Relaxed structures from a DFT study of Al3Sc (Pm-3m); L12 structure, in tension along [211]

They can include metastable forms, forms that only their symmetry keeps from distorting, and reference structures, such as a clean host or a free molecule. Many lattices were held, and may come from another functional.

The crystal (Al3Sc), relaxed in r2SCAN with its tensile strain held at 1% and its other strains free:
{"group": "C2/m", "cell": {"a": 5.787, "b": 5.766, "c": 4.108, "beta": 90.62}, "sites": [["Al", "2b", 0, 0.5, 0], ["Al", "4f", 0.25, 0.25, 0.5], ["Sc", "2a", 0, 0, 0]]}

The crystal (Al3Sc), relaxed in r2SCAN with its tensile strain held at 2.5% and its other strains free:
{"group": "C2/m", "cell": {"a": 5.807, "b": 5.753, "c": 4.147, "beta": 91.52}, "sites": [["Al", "2b", 0, 0.5, 0], ["Al", "4f", 0.25, 0.25, 0.5], ["Sc", "2a", 0, 0, 0]]}

The crystal (Al3Sc), relaxed in r2SCAN with its tensile strain held at 5% and its other strains free:
{"group": "C2/m", "cell": {"a": 5.841, "b": 5.737, "c": 4.211, "beta": 93.05}, "sites": [["Al", "2b", 0, 0.5, 0], ["Al", "4f", 0.25, 0.25, 0.5], ["Sc", "2a", 0, 0, 0]]}

The crystal (Al3Sc), relaxed in r2SCAN with its tensile strain held at 7.5% and its other strains free:
{"group": "C2/m", "cell": {"a": 5.867, "b": 5.723, "c": 4.276, "beta": 94.57}, "sites": [["Al", "2b", 0, 0.5, 0], ["Al", "4f", 0.25, 0.25, 0.5], ["Sc", "2a", 0, 0, 0]]}

The crystal (Al3Sc), relaxed in r2SCAN with its tensile strain held at 10% and its other strains free:
{"group": "C2/m", "cell": {"a": 5.877, "b": 5.707, "c": 4.353, "beta": 96.0}, "sites": [["Al", "2b", 0, 0.5, 0], ["Al", "4f", 0.25, 0.25, 0.5], ["Sc", "2a", 0, 0, 0]]}

The crystal (Al3Sc), relaxed in r2SCAN with its tensile strain held at 12.5% and its other strains free:
{"group": "C2/m", "cell": {"a": 5.881, "b": 5.695, "c": 4.435, "beta": 97.34}, "sites": [["Al", "2b", 0, 0.5, 0], ["Al", "4f", 0.25, 0.25, 0.5], ["Sc", "2a", 0, 0, 0]]}

The crystal (Al3Sc), relaxed in r2SCAN with its tensile strain held at 15% and its other strains free:
{"group": "C2/m", "cell": {"a": 5.895, "b": 5.684, "c": 4.514, "beta": 98.66}, "sites": [["Al", "2b", 0, 0.5, 0], ["Al", "4f", 0.25, 0.25, 0.5], ["Sc", "2a", 0, 0, 0]]}

The crystal (Al3Sc), relaxed in r2SCAN with its tensile strain held at 17.5% and its other strains free:
{"group": "C2/m", "cell": {"a": 5.92, "b": 5.68, "c": 4.59, "beta": 99.95}, "sites": [["Al", "2b", 0, 0.5, 0], ["Al", "4f", 0.25, 0.25, 0.5], ["Sc", "2a", 0, 0, 0]]}

The crystal (Al3Sc), relaxed in r2SCAN with its tensile strain held at 20% and its other strains free:
{"group": "C2/m", "cell": {"a": 5.947, "b": 5.668, "c": 4.665, "beta": 101.22}, "sites": [["Al", "2b", 0, 0.5, 0], ["Al", "4f", 0.25, 0.25, 0.5], ["Sc", "2a", 0, 0, 0]]}

The crystal (Al3Sc), relaxed in r2SCAN with its tensile strain held at 25% and its other strains free:
{"group": "C2/m", "cell": {"a": 5.986, "b": 5.656, "c": 4.82, "beta": 103.78}, "sites": [["Al", "2b", 0, 0.5, 0], ["Al", "4f", 0.25, 0.25, 0.5], ["Sc", "2a", 0, 0, 0]]}

The crystal (Al3Sc), relaxed in r2SCAN with its tensile strain held at 27.5% and its other strains free:
{"group": "C2/m", "cell": {"a": 6.004, "b": 5.643, "c": 4.897, "beta": 105.1}, "sites": [["Al", "2b", 0, 0.5, 0], ["Al", "4f", 0.25, 0.25, 0.5], ["Sc", "2a", 0, 0, 0]]}

The crystal (Al3Sc), relaxed in r2SCAN with its tensile strain held at 22.5% and its other strains free:
{"group": "C2/m", "cell": {"a": 5.966, "b": 5.662, "c": 4.744, "beta": 102.49}, "sites": [["Al", "2b", 0, 0.5, 0], ["Al", "4f", 0.25, 0.25, 0.5], ["Sc", "2a", 0, 0, 0]]}

The crystal (Al3Sc), relaxed in PBEsol with its tensile strain held at 1% and its other strains free:
{"group": "C2/m", "cell": {"a": 5.773, "b": 5.751, "c": 4.098, "beta": 90.62}, "sites": [["Al", "2b", 0, 0.5, 0], ["Al", "4f", 0.25, 0.25, 0.5], ["Sc", "2a", 0, 0, 0]]}

The crystal (Al3Sc), relaxed in PBEsol with its tensile strain held at 2.5% and its other strains free:
{"group": "C2/m", "cell": {"a": 5.792, "b": 5.739, "c": 4.136, "beta": 91.55}, "sites": [["Al", "2b", 0, 0.5, 0], ["Al", "4f", 0.25, 0.25, 0.5], ["Sc", "2a", 0, 0, 0]]}

The crystal (Al3Sc), relaxed in PBEsol with its tensile strain held at 5% and its other strains free:
{"group": "C2/m", "cell": {"a": 5.826, "b": 5.724, "c": 4.198, "beta": 93.09}, "sites": [["Al", "2b", 0, 0.5, 0], ["Al", "4f", 0.25, 0.25, 0.5], ["Sc", "2a", 0, 0, 0]]}

The crystal (Al3Sc), relaxed in PBEsol with its tensile strain held at 7.5% and its other strains free:
{"group": "C2/m", "cell": {"a": 5.849, "b": 5.707, "c": 4.266, "beta": 94.6}, "sites": [["Al", "2b", 0, 0.5, 0], ["Al", "4f", 0.25, 0.25, 0.5], ["Sc", "2a", 0, 0, 0]]}

The crystal (Al3Sc), relaxed in PBEsol with its tensile strain held at 10% and its other strains free:
{"group": "C2/m", "cell": {"a": 5.857, "b": 5.692, "c": 4.343, "beta": 96.01}, "sites": [["Al", "2b", 0, 0.5, 0], ["Al", "4f", 0.25, 0.25, 0.5], ["Sc", "2a", 0, 0, 0]]}

The crystal (Al3Sc), relaxed in PBEsol with its tensile strain held at 12.5% and its other strains free:
{"group": "C2/m", "cell": {"a": 5.858, "b": 5.679, "c": 4.427, "beta": 97.34}, "sites": [["Al", "2b", 0, 0.5, 0], ["Al", "4f", 0.25, 0.25, 0.5], ["Sc", "2a", 0, 0, 0]]}

The crystal (Al3Sc), relaxed in PBEsol with its tensile strain held at 15% and its other strains free:
{"group": "C2/m", "cell": {"a": 5.868, "b": 5.668, "c": 4.507, "beta": 98.67}, "sites": [["Al", "2b", 0, 0.5, 0], ["Al", "4f", 0.25, 0.25, 0.5], ["Sc", "2a", 0, 0, 0]]}

The crystal (Al3Sc), relaxed in PBEsol with its tensile strain held at 17.5% and its other strains free:
{"group": "C2/m", "cell": {"a": 5.887, "b": 5.664, "c": 4.585, "beta": 99.94}, "sites": [["Al", "2b", 0, 0.5, 0], ["Al", "4f", 0.25, 0.25, 0.5], ["Sc", "2a", 0, 0, 0]]}

The crystal (Al3Sc), relaxed in PBEsol with its tensile strain held at 20% and its other strains free:
{"group": "C2/m", "cell": {"a": 5.907, "b": 5.651, "c": 4.663, "beta": 101.21}, "sites": [["Al", "2b", 0, 0.5, 0], ["Al", "4f", 0.25, 0.25, 0.5], ["Sc", "2a", 0, 0, 0]]}

The crystal (Al3Sc), relaxed in PBEsol with its tensile strain held at 25% and its other strains free:
{"group": "C2/m", "cell": {"a": 5.936, "b": 5.635, "c": 4.824, "beta": 103.73}, "sites": [["Al", "2b", 0, 0.5, 0], ["Al", "4f", 0.25, 0.25, 0.5], ["Sc", "2a", 0, 0, 0]]}

The crystal (Al3Sc), relaxed in PBEsol with its tensile strain held at 27.5% and its other strains free:
{"group": "C2/m", "cell": {"a": 5.944, "b": 5.625, "c": 4.903, "beta": 105.05}, "sites": [["Al", "2b", 0, 0.5, 0], ["Al", "4f", 0.25, 0.25, 0.5], ["Sc", "2a", 0, 0, 0]]}

The crystal (Al3Sc), relaxed in PBEsol with its tensile strain held at 22.5% and its other strains free:
{"group": "C2/m", "cell": {"a": 5.92, "b": 5.645, "c": 4.744, "beta": 102.46}, "sites": [["Al", "2b", 0, 0.5, 0], ["Al", "4f", 0.25, 0.25, 0.5], ["Sc", "2a", 0, 0, 0]]}

The crystal (Al3Sc), relaxed in RPBE with its tensile strain held at 1% and its other strains free:
{"group": "C2/m", "cell": {"a": 5.862, "b": 5.839, "c": 4.161, "beta": 90.62}, "sites": [["Al", "2b", 0, 0.5, 0], ["Al", "4f", 0.25, 0.25, 0.5], ["Sc", "2a", 0, 0, 0]]}

The crystal (Al3Sc), relaxed in RPBE with its tensile strain held at 2.5% and its other strains free:
{"group": "C2/m", "cell": {"a": 5.882, "b": 5.826, "c": 4.199, "beta": 91.57}, "sites": [["Al", "2b", 0, 0.5, 0], ["Al", "4f", 0.25, 0.25, 0.5], ["Sc", "2a", 0, 0, 0]]}

The crystal (Al3Sc), relaxed in RPBE with its tensile strain held at 5% and its other strains free:
{"group": "C2/m", "cell": {"a": 5.917, "b": 5.811, "c": 4.261, "beta": 93.12}, "sites": [["Al", "2b", 0, 0.5, 0], ["Al", "4f", 0.25, 0.25, 0.5], ["Sc", "2a", 0, 0, 0]]}

The crystal (Al3Sc), relaxed in RPBE with its tensile strain held at 7.5% and its other strains free:
{"group": "C2/m", "cell": {"a": 5.941, "b": 5.793, "c": 4.329, "beta": 94.64}, "sites": [["Al", "2b", 0, 0.5, 0], ["Al", "4f", 0.25, 0.25, 0.5], ["Sc", "2a", 0, 0, 0]]}

The crystal (Al3Sc), relaxed in RPBE with its tensile strain held at 10% and its other strains free:
{"group": "C2/m", "cell": {"a": 5.946, "b": 5.776, "c": 4.409, "beta": 96.05}, "sites": [["Al", "2b", 0, 0.5, 0], ["Al", "4f", 0.25, 0.25, 0.5], ["Sc", "2a", 0, 0, 0]]}

The crystal (Al3Sc), relaxed in RPBE with its tensile strain held at 12.5% and its other strains free:
{"group": "C2/m", "cell": {"a": 5.953, "b": 5.763, "c": 4.49, "beta": 97.41}, "sites": [["Al", "2b", 0, 0.5, 0], ["Al", "4f", 0.25, 0.25, 0.5], ["Sc", "2a", 0, 0, 0]]}

The crystal (Al3Sc), relaxed in RPBE with its tensile strain held at 15% and its other strains free:
{"group": "C2/m", "cell": {"a": 5.967, "b": 5.753, "c": 4.57, "beta": 98.74}, "sites": [["Al", "2b", 0, 0.5, 0], ["Al", "4f", 0.25, 0.25, 0.5], ["Sc", "2a", 0, 0, 0]]}

The crystal (Al3Sc), relaxed in RPBE with its tensile strain held at 17.5% and its other strains free:
{"group": "C2/m", "cell": {"a": 5.992, "b": 5.747, "c": 4.647, "beta": 100.03}, "sites": [["Al", "2b", 0, 0.5, 0], ["Al", "4f", 0.25, 0.25, 0.5], ["Sc", "2a", 0, 0, 0]]}

The crystal (Al3Sc), relaxed in RPBE with its tensile strain held at 20% and its other strains free:
{"group": "C2/m", "cell": {"a": 6.019, "b": 5.737, "c": 4.724, "beta": 101.31}, "sites": [["Al", "2b", 0, 0.5, 0], ["Al", "4f", 0.25, 0.25, 0.5], ["Sc", "2a", 0, 0, 0]]}

The crystal (Al3Sc), relaxed in RPBE with its tensile strain held at 25% and its other strains free:
{"group": "C2/m", "cell": {"a": 6.06, "b": 5.723, "c": 4.88, "beta": 103.88}, "sites": [["Al", "2b", 0, 0.5, 0], ["Al", "4f", 0.25, 0.25, 0.5], ["Sc", "2a", 0, 0, 0]]}

The crystal (Al3Sc), relaxed in RPBE with its tensile strain held at 27.5% and its other strains free:
{"group": "C2/m", "cell": {"a": 6.073, "b": 5.714, "c": 4.958, "beta": 105.22}, "sites": [["Al", "2b", 0, 0.5, 0], ["Al", "4f", 0.25, 0.25, 0.5], ["Sc", "2a", 0, 0, 0]]}

The crystal (Al3Sc), relaxed in RPBE with its tensile strain held at 22.5% and its other strains free:
{"group": "C2/m", "cell": {"a": 6.038, "b": 5.731, "c": 4.802, "beta": 102.6}, "sites": [["Al", "2b", 0, 0.5, 0], ["Al", "4f", 0.25, 0.25, 0.5], ["Sc", "2a", 0, 0, 0]]}
